DFT results

Compound & Symmetry & Functional & Remark & CBM effective mass [m_e] \\
\hline
Al2 Ga2 In1 P5 & Cm & HISS & doubtful & 0.34 \\